Calculations on Ta4VFe5B5 (Pmmn) with DFT (PBE) yield a V/N of 10.8 Å³ per atom.